DFT results

[PBEsol] Gd,Ge-codoped polar orthorhombic (Pca2_1) ZrO2 with Gd on 6.25% and Ge on 3.12% of the cation sites and compensating vacancies on 1.56% of the O sites, fully relaxed (zero stress), one Zr29Gd2GeO63 SQS realization, single ferroelectric domain, Voigt axes 1 ∥ long lattice vector and 3 ∥ P counted from fluorite (remark: not checked against measurements): elastic constant C44 = 62 GPa, elastic constant C55 = 58 GPa, elastic constant C66 = 97 GPa
[r2SCAN] a-InGaZnO4 (cooling rate 3 K/ps), O atom (bonded to 1 In, 1 Ga and 2 Zn; 3.81 Å from the defect) at interstitial H (charge -1; as H on metal; nearest metals Zn at 1.8 Å, In at 2.0 Å, In at 2.4 Å, Ga at 2.7 Å and Ga at 2.7 Å) (remark: such values missed their lab check; a learned potential made the glass; usually not the lowest form at this charge): ¹⁷O quadrupolar coupling constant C_Q = -2.82 MHz, asymmetry η_Q of the quadrupole coupling tensor = 0.63
[PW6B95-D3(BJ)//ωB97X-D3(BJ)] gas-phase reaction Ir(Me-amd)(CO) + NH3 → IrH(Me-amd)(NH2)(CO), Me-amd: N,N'-dimethylacetamidinate (remark: the same calculation in ωB97M-V missed its lab check on activation energies): enthalpy barrier at 298 K with respect to the free reactants on the singlet potential energy surface = -45.4 kJ mol⁻¹
[r2SCAN molecular dynamics] cubic Si in Fd-3m, no. 227, Si PKA, PKA coordinated by 4 Si, 144-atom supercell, 0 K, recoil direction [0.78 0.26 1], 25° from the direction to a bonded neighbor, impact parameter 0.9 Å with the Si atom 3.7 Å ahead (remark: not checked against measurements; may be too low, as the damage wasn't relaxed; from the kinematics of one head-on collision with a free atom): kinematic threshold energy E_th of incident Xe ions for any lasting lattice damage = 33.9 eV, threshold electron energy for any lasting knock-on damage = 209 keV
[TASK on r2SCAN geometries] Ge (Fd-3m) with B on 0.463% of the Ge sites (2.0×10²⁰ cm⁻³), periodic array of neutral dopants, at the undoped r2SCAN lattice, no spin-orbit coupling, conduction band edge taken at L (remark: not checked against measurements): v_doped/v_undoped (band velocity at the Fermi surface, supercell folding corrected) = 0.99, fraction of spectral weight remaining in the unfolded band at the Fermi surface (FS) = 100 %, boron admixture in the band at the Fermi energy = 0.4 %, fraction of the band on the replaced host atom prior to doping, at the Fermi surface = 0.5 %
[DD-PBE0 on HSE06 geometries] zinc-blende SiGe, C–H defect pair (C_Si–H_i), an ordered alloy, charge 0, spin 1/2, about C3v symmetry, nucleus: Ge with 4 Si at 2.40 to 2.41 Å, 3.92 Å from the atom with the most spin, mean of 6 alike (remark: the isotropic part lacks core polarization): isotropic component of the germanium-73 hyperfine tensor = -3.29 MHz, anisotropic ⁷³Ge hyperfine coupling constant b (A∥ = a + 2b) = -0.18 MHz
[PBE0-D3(BJ)//ωB97X-D3(BJ)] the gas-phase dissociative electron attachment e⁻ + Mo(NtBu)H2 → MoH2⁻ + NtBu (remark: not checked against measurements): thermochemical threshold at 0 K = 3.28 eV
[optB88-vdW//rev-vdW-DF2] scission of CHCHCHCHC* into CHCCHCHC* and H* on γ-TiAl(110) terminated by Al (remark: the same calculation in rev-vdW-DF2 missed its lab check; the surface itself rearranges): E_a from the adsorbed reactant = 1.44 eV
[PBEsol] vacant Zr site on the Al–Zr-terminated (110) surface of Zr3Al in the cubic L12 phase, bulk-truncated surface, most stable termination (remark: not checked against measurements; its lowest form is Al vacancy plus Al on Zr's site; this ideal face wouldn't be stable in equilibrium): effective formation energy at 300 °C relative to the stoichiometric bulk crystal = 0.32 eV
[RPBE on rescaled rev-vdW-DF2 geometries] atomic P on the Al-terminated θ-CuAl2(001) surface, P at its most stable site, 1.4 atoms/nm² (remark: the same calculation in rev-vdW-DF2 missed its lab check on pure metals): energy change on dissociating gaseous PH3 into one P adatom and 3/2 H2(g) (negative if energy is released) = -1.14 eV
[optB88-vdW//rev-vdW-DF2] bond scission of adsorbed RhCl2 that gives RhCl* and Cl* on rhodium (111) (remark: the same calculation in rev-vdW-DF2 missed its lab check): E_a from the adsorbed reactant = 0.31 eV
[optB88-vdW//r2SCAN+rVV10] (-111) facet of monoclinic HfO2 bearing 2.3 terminal and 2.3 bridging hydroxyl (OH) groups per square nanometer, reaction O-H* + HfCl4 → O-HfCl3* + HCl, in-plane cell area 1.31 nm² (remark: r2SCAN+rVV10 missed its lab check on barriers; the saddle may be that of another motion): activation barrier from the adsorbed state = 0.50 eV, transition-state energy relative to the separated reactants = -2.17 eV, maximum barrier from a local minimum on the reaction path = 0.54 eV
[r2SCAN-D4//ωB97X-D3(BJ)] gas-phase dissociative ionization e⁻ + InMe(NMe2) → In(NMe2) + CH3⁺ + 2 e⁻ (remark: not checked against measurements): thermochemical threshold at 0 K = 10.91 eV
[r2SCAN] In-Zn-O in the amorphous phase (In:Zn at. ratio 1:3), O atom (bonded to 1 In and 3 Zn; to 1 In and 2 Zn without the defect; 2.52 Å from the defect) at interstitial H (charge -1; as H on metal; nearest metals Zn at 1.7 Å, Zn at 1.7 Å, Zn at 2.6 Å, In at 3.0 Å and Zn at 3.1 Å) (remark: not checked against measurements; a learned potential made the glass; usually not the lowest form at this charge; includes a lasting rearrangement of the glass; without the cell's charged background, about 0.2 eV higher per unit of positive charge; with the core hole its sign may differ): ΔE_B(O 1s, initial state) with respect to the pristine-film O average = 0.17 eV, initial-state chemical shift of the O 1s XPS binding energy from the same atom's defect-free value = 0.28 eV
[optB86b-vdW on r2SCAN geometries] hexagonal ZrB2 in P6/mmm, no. 191, vacancy-mediated migration of Ni, on the Zr sublattice, in a pair with one Zr vacancy (remark: the same calculation in r2SCAN missed its lab check; may not be converged with the cell's size; an upper bound; a lower path may be missing): E_a for diffusion at constant c_v = 4.13 eV
[ωB97M-V/C-PCM//B3LYP-D4] reaction of the silicon oxynitride model cluster Si(OSiH3)(NH2)2-NHSiH3 with aqueous HF2⁻ to break the Si–N bond, 3 extra explicit H2O, [etchant] = 1 M, associative pathway (remark: this method missed its lab check; probably overstates the barrier, as another protonated group would leave first; ωB97M-V's Si-N barriers are far below those from measured etch rates): Gibbs free energy of activation ΔG‡ at 25 °C for the greatest climb from the reactants or any previously reached minimum = 82.1 kJ mol⁻¹, per-bond log10 TST rate (rate in s⁻¹) for 1 M etchant at T = 25 °C = -1.6
[transition-state theory on ωB97M-V//r2SCAN+rVV10] a-SiO2 with an OH site density of 4.1 sites/nm², reaction [C2H3O2]* + Mo(NtBu)2(NMe2)2 → NMe2* + [C2H3O2]Mo(NtBu)2(NMe2) (Mo(NtBu)2(NMe2)2 = bis(tert-butylimido)bis(dimethylamido)molybdenum) at a full inhibitor layer of acetic acid (bound by AcOH + OH* → C2H3O2* + H2O; 3.4 per nm²), less one molecule per cell,, 1.45 nm² periodic slab, gas held at 10 Pa (remark: not checked against measurements; an unconfirmed saddle; one patch of a glass that a learned potential made; the slab has a lower form; with estimated vibrations): log10 of the forward rate constant from the adsorbed state (s⁻¹) at 250 °C = 4.2
[r2SCAN] InAs, In-site Li (LiIn), charge state -2 (remark: the host's gap nearly or wholly closes in this functional): stretching force constant between lithium and each of its 4 nearest arsenic atoms = 2.5 eV/Å²
[r2SCAN+rVV10 on rescaled rev-vdW-DF2 geometries] Zn in place of one Ru atom 2.1 Å below the Ru(0001) surface (remark: the same calculation in rev-vdW-DF2 missed its lab check on pure metals): substitutional formation energy E_form (Zn supplied by solid zinc, Ru removed to solid ruthenium) = 0.38 eV, solute segregation energy (zero at the corresponding site 4.2 Å deep, negative where this site is more stable) = -0.02 eV
[PBE0-D3(BJ)//ωB97X-D3(BJ)] gas-phase dissociative electron attachment e⁻ + AlMeBr → AlBr + CH3⁻ (remark: not checked against measurements): thermochemical threshold at 0 K = 1.65 eV
[PBEsol] anatase (TiO2), diffusion of O-site C via O vacancies, path: the lowest for long-range travel along one line, charge 0 (remark: not checked against measurements): migration energy ΔE_m = 1.92 eV
[r2SCAN+rVV10] clean (110) surface of molybdenum, reaction Mo(PhEt)2 → C16H19Mo* + H* (by C-H scission; Mo(PhEt)2 = bis(ethylbenzene)molybdenum), in-plane cell area 1.12 nm² (remark: crowded by its periodic images): Bader charge of the reacting Mo atom at the transition state = 0.26 e, Bader charge of the reacting C atom at the transition state = -0.38 e, Bader charge of the reacting H atom at the transition state = -0.17 e
[rev-vdW-DF2] Nb(110) with one Nb atom 2.2 Å below the surface replaced by In (remark: this method missed its lab check on pure metals): substitution energy E_sub with InH3 gas minus 3/2 H2 as the In reservoir and solid Nb as the Nb reservoir = -1.77 eV, solute segregation energy (zero at the corresponding site 4.6 Å deep, negative where this site is more stable) = 0.49 eV
[ωB97M-V//ωB97X-D3(BJ)] gas-phase dissociative ionization e⁻ + AsMe2(SMe) → AsMe(SMe) + CH3⁺ + 2 e⁻ (remark: not checked against measurements): thermochemical threshold at 0 K = 12.31 eV
[r2SCAN+rVV10] bare Cu(111), reaction [C2H5O]* + HfCp(NMe2)3 → NMe2* + [C2H5O]Hf(C5H5)(NMe2)2 (HfCp(NMe2)3 = (cyclopentadienyl)tris(dimethylamido)hafnium) at a full inhibitor layer of ethanol (bound by EtOH → C2H5O* + ½ H2; 4.7 per nm²), 1.48 nm² cell (remark: an unconfirmed saddle): Bader charge of the reacting Cu atom at the transition state = 0.46 e, Bader charge of the reacting O atom at the transition state = -1.24 e, Bader charge of the reacting Hf atom at the transition state = 2.40 e, Bader charge of the reacting N atom at the transition state = -1.16 e
[r2SCAN+rVV10] non-crystalline silicon oxycarbide containing 9 atom % C but no H (simulation cell Si42C10O64), one CO molecule, at rest in the lowest-energy site of one cell, centered 3.19 Å from the nearest atom of the pristine glass, shortest contact C–O 3.03 Å (remark: the glass is a bond-switching model; for the intact gas, which may also react with the glass): highest harmonic vibrational wavenumber of the guest in the rigid glass = 2190 cm^-1, 2nd highest guest harmonic frequency in the frozen-host approximation = 170 cm^-1, harmonic wavenumber ν̃ of the 3rd highest guest mode in a rigid glass matrix = 100 cm^-1, ω_harm of the guest (4th highest mode, fixed host) = 60 cm^-1, ω_harm of the guest (5th highest mode, fixed host) = 50 cm^-1, ω_harm of the guest (6th highest mode, fixed host) = 30 cm^-1
[HISS] interstitial O2 molecule in a-InGaZnO of composition In:Ga:Zn = 2:1:1, mean of void-adjacent sites (remark: a learned potential made the glass; not checked against measurements, and a related check on crystals missed): transition level ε(0/2-) measured down from the CBM = 0.92 eV, transition level ε(0/-) measured down from the CBM = 1.01 eV, transition level ε(-/2-) measured down from the CBM = 0.83 eV
[r2SCAN+rVV10] freestanding ZrO2 membrane with (001) faces and 6 cation layers, derived from the tetragonal P42/nmc polymorph, indices w.r.t. 3.6×3.6×5.2 Å cell, O swapped for 2 F on both sides, 1× per side per 26 Å² (remark: not checked against measurements; the film left that phase as it relaxed, and what it became depends on the search): average Bader charge per cation in cation layer 1 from each surface, both sides averaged = 2.69 e, average Bader charge per cation in cation layer 2 from each surface, both sides averaged = 2.68 e, average Bader charge per cation in cation layer 3 from each surface, both sides averaged = 2.68 e
[rev-vdW-DF2//PBE0-D3(BJ)] the gas-phase reaction SiF(CH3)3 → SiF(CH2)(CH3)2 + H (remark: not checked against measurements): ΔH_rxn at 298 K = 424.6 kJ mol⁻¹
[ωB97M-V//ωB97X-D3(BJ)] gaseous MoCp(OMe)2⁺, cation of: (cyclopentadienyl)dimethoxomolybdenum: ground state multiplicity M = 1
[ωB97M-V//r2SCAN+rVV10] a-Al2O3 with an OH site density of 7.2 sites/nm², inhibitor layer of bis(dimethylamino)dimethylsilane (bound by SiMe2(NMe2)2 + H* → SiC4H12N* + C2H7N), in-plane cell area 1.11 nm² (remark: r2SCAN+rVV10 missed its lab check on layers' densities and losses; one patch of a glass that a learned potential made; the full layer is bonded otherwise than a lone molecule; the slab has a lower form): differential adsorption reaction energy per molecule, 0.9 → 1.8 molecules/nm² (negative = exothermic) = -1.35 eV, differential adsorption reaction energy per molecule, 1.8 → 2.7 molecules/nm² (negative = exothermic) = -0.62 eV
[LAK on r2SCAN geometries] Sn-doped 4H-SiC (P6₃mc, 1.3×10²¹ cm⁻³, 2.78% of Si sites substituted), dopants: neutral and periodic, site: hexagonal, neighbors: 4 C, lattice: undoped r2SCAN, site symmetry: 3m, SOC: off (remark: not checked against measurements; another form is close in energy, and other methods may prefer it): rms electron–impurity matrix element times supercell volume at momentum transfer 0.79 Å⁻¹, 0.40 eV from the band edge = 8 eV Å³